Calculations on Al(C$_{2}$H$_{5}$)$_{3}$Cl* on Al-terminated RuAl(100) with RPBE//rev-vdW-DF2 (remark: the same calculation in rev-vdW-DF2 missed its lab check; a pose with a barely broken bond is lower; some starts fell apart, so it may be short-lived) yield a formation energy (against Al(s), CH4(g), HCl(g) and H2(g)) of 3.01 eV.

Calculations on CH2CN adsorbed on W(110) with RPBE//rev-vdW-DF2 (remark: the same calculation in rev-vdW-DF2 missed its lab check) yield a formation energy (against CH4(g), NH3(g) and H2(g)) of 2.00 eV.

With rev-vdW-DF2, we obtain for CH$_{3}$CHOH on the (110) surface of molybdenum precovered with 1.8 CH$_{2}$CHCHCH$_{2}$ species per nm² (surface cell area 1.12 nm²) (remark: this method missed its lab check on clean surfaces) a formation energy (against CH4(g), H2O(g) and H2(g)) of 1.22 eV and a change in adsorption energy from the clean surface (positive if weaker) of 0.24 eV.

Calculations on SiHCl2 adsorbed on Rh(111) with RPBE//rev-vdW-DF2 (remark: the same calculation in rev-vdW-DF2 missed its lab check) yield a formation energy (against HCl(g), SiH4(g) and H2(g)) of -2.08 eV.

With r2SCAN+rVV10//rev-vdW-DF2, we obtain for Mo(NH$_{3}$)(CO)$_{5}$/β-Mo$_{2}$N(001) (mixed Mo/N termination) (remark: the same calculation in rev-vdW-DF2 missed its lab check) a formation energy (against Mo(s), CH4(g), H2O(g), NH3(g) and H2(g)) of 6.07 eV.

With rev-vdW-DF2, we obtain for TaCpN adsorbed on N-terminated ε-TaN(10-11) (remark: this method missed its lab check) a formation energy (against Ta(s), CH4(g), NH3(g) and H2(g)) of 2.52 eV.

With r²SCAN, we obtain for low-density a-InGaZnO$_{4}$ (5.24 g/cm³) with interstitial Cl (at a site where it is a chloride anion at net charge -1, Cl bound to Zn neighbors at 2.31 and 2.53 Å, electron chemical potential at the CBM, μ_Cl = ½μ(Cl$_{2}$)) (remark: a learned potential made the glass; not checked against measurements; one site in one model) a formation energy (charge -1) of -1.87 eV.

Calculations on atomic O adsorbed on Ir(111) precovered with 1.9 (MeCp) per nm² (1.61 nm² cell) with optB88-vdW//rev-vdW-DF2 (remark: the same calculation in rev-vdW-DF2 missed its lab check on clean surfaces) yield a formation energy (against H2O(g) and H2(g)) of 0.36 eV.

With rev-vdW-DF2, we obtain for Ru(acac)2(CO) adsorbed on Ru(10-15) (acac: acetylacetonate) (remark: this method missed its lab check) a formation energy (against Ru(s), CH4(g), H2O(g) and H2(g)) of 7.95 eV.

With rev-vdW-DF2, we obtain for CH$_{3}$N(CH$_{2}$)CH$_{3}$* on Al-terminated Al$_{3}$Ti(110) (remark: this method missed its lab check) a formation energy (against CH4(g), NH3(g) and H2(g)) of 2.02 eV.

With r2SCAN+rVV10//rev-vdW-DF2, we obtain for Nb(CH$_{3}$)$_{3}$Cl* on Si-terminated NbSi$_{2}$(10$\bar{1}$2) (remark: the same calculation in rev-vdW-DF2 missed its lab check; some starts fell apart, so it may be short-lived) a formation energy (against Nb(s), CH4(g), HCl(g) and H2(g)) of 0.20 eV.

With r2SCAN+rVV10//rev-vdW-DF2, we obtain for C$_{2}$H$_{5}$ on Al/Ni-terminated NiAl(110) (remark: the same calculation in rev-vdW-DF2 missed its lab check) a formation energy (against CH4(g) and H2(g)) of 1.67 eV.

With r2SCAN+rVV10//rev-vdW-DF2, we obtain for cyclo[C(CH2CH3)(SiI2)CHCHCHCH] adsorbed on Ni/Si-terminated NiSi(010) (axes b < a < c) (remark: the same calculation in rev-vdW-DF2 missed its lab check; some starts fell apart, so it may be short-lived) a formation energy (against CH4(g), SiH4(g), HI(g) and H2(g)) of 2.89 eV.

Calculations on a-InGaZnO (In:Ga:Zn = 2:1:3) with one O atom replaced by N (parent site O, CN = 3: Zn 1.89 Å, In 2.05 Å, In 2.12 Å, Fermi level: CBM, references: ½N$_{2}$, ½O$_{2}$) with DD-PBE0 (remark: a learned potential made the glass; not checked against measurements, and a related check on crystals missed; one site in one model) yield a formation energy (charge +1) of 5.41 eV and a formation energy (charge -1) of 4.36 eV.

With r2SCAN+rVV10//rev-vdW-DF2, we obtain for PH$_{2}$/Cu(111) (remark: the same calculation in rev-vdW-DF2 missed its lab check) a formation energy (against PH3(g) and H2(g)) of -1.00 eV.

With r²SCAN, we obtain for an interstitial O2 molecule in amorphous In-Zn oxide (In:Zn = 1:5) (at a site beside a void where it rests at charge 0 as a triplet O2 molecule, with O bonded to In at 2.62 Å, and O bonded to Zn at 2.44 Å, Fermi level at the conduction band minimum, against O2 gas) (remark: a learned potential made the glass; not checked against measurements, and a related check on crystals missed; without dispersion; one site in one model) a formation energy (charge 0) of 0.58 eV.

With r²SCAN, we obtain for one H substituting for O in amorphous In-Ga-Zn oxide (In:Ga:Zn = 1:3:2) (average over sites, Fermi energy at the conduction band bottom, with respect to ½O$_{2}$ and ½H$_{2}$) (remark: a learned potential made the glass; not checked against measurements; some of its traps are shallow in r2SCAN, and may ionise in a larger cell) a formation energy (charge -1) of 4.82 eV.

With HISS, we obtain for interstitial F in amorphous In-Ga-Zn oxide (In:Ga:Zn = 5:1:3) (at a site where it rests at charge -1 as a fluoride ion, with F bonded to In at 2.17 Å, Zn at 2.20 Å, Zn at 2.23 Å, Fermi level at the conduction band minimum, against ½F2) (remark: a learned potential made the glass; not checked against measurements; one site in one model) a formation energy (charge -1) of -3.35 eV.

Calculations on SiHI$_{2}$ on Si-terminated tetragonal MoSi$_{2}$(112) with 12.1 preadsorbed O atoms per nm² (surface cell area 1.24 nm²) with r2SCAN+rVV10//rev-vdW-DF2 (remark: the same calculation in rev-vdW-DF2 missed its lab check on clean surfaces; the surface itself rearranges; the layer has a lower arrangement that the search missed; may include a further rebuilding of the surface) yield a formation energy (against HI(g), SiH4(g) and H2(g)) of -2.15 eV.

With optB88-vdW//rev-vdW-DF2, we obtain for CH$_{2}$N on Hf/N-terminated HfN(100) (remark: the same calculation in rev-vdW-DF2 missed its lab check; the program warned about an electronic state) a formation energy (against CH4(g), NH3(g) and H2(g)) of 0.94 eV.

With HISS, we obtain for interstitial H atom in the vicinity of the a-Al$_{2}$O$_{3}$/a-InGaZn$_{4}$O$_{7}$ interface (amorphous Al$_{2}$O$_{3}$ layer, 0.8 Å away from interface 1, bonded to 1 oxygen when the charge is +1 and to 1 gallium when it is -1, Fermi level at the top of the valence band of amorphous InGaZn$_{4}$O$_{7}$, with respect to H$_{2}$ molecules) (remark: one site in one model; includes a wider rearrangement of the stack; not checked against measurements) a formation energy (charge -1) of 3.84 eV.

Calculations on surface-bound CH$_{2}$C(CH$_{2}$)NH$_{2}$ on aluminum-terminated θ-CuAl$_{2}$(001) with rev-vdW-DF2 (remark: this method missed its lab check) yield a formation energy (against CH4(g), NH3(g) and H2(g)) of 2.16 eV.

Calculations on interstitial fluorine in amorphous indium gallium zinc oxide (In:Ga:Zn = 2:1:1) (fluoride site at q = -1, F–Zn bond lengths 1.96 and 2.03 Å, Fermi level at the CBM, referenced to ½F$_{2}$) with DD-PBE0 (remark: a learned potential made the glass; not checked against measurements; one site in one model) yield a formation energy (charge -1) of -3.39 eV.

Calculations on interstitial O in amorphous Ga-Zn oxide (Ga:Zn = 1:1) (at a site where it rests at charge 0 as a peroxide ion, with O bonded to Zn at 1.99 Å, Ga at 2.01 Å, and O bonded to Ga at 1.89 Å, Fermi level at the conduction band minimum, against ½O2) with HSE06 (relaxed in HSE06) (remark: a learned potential made the glass; not checked against measurements, and a related check on crystals missed; one site in one model) yield a formation energy (charge 0) of 1.02 eV.